Task: estimate the PBEsol result for As$_2$K$_2$Sn (space group Ibam) (uniaxial strain ε = -1.6% along [010]).
Answer: electron effective mass m* 0.16 mₑ

Q: What does HISS give for SnTi$_3$ (space group Pm$\bar{3}$m) (+2.25% [110]/[001] shear strain) (remark: doubtful)?
A: The mean carrier speed at the Fermi energy is 2.785 10⁵ m/s.